Mg$_{2}$Pd$_{5}$P$_{2}$ (No. 123), partner: Cu(001), face: (1 0 0); a learned potential, on a structure that it relaxed and DFT didn't; W$_{ad}$ on Cu(001) (MLIP energies and geometry, not DFT-relaxed) 2.73 J/m2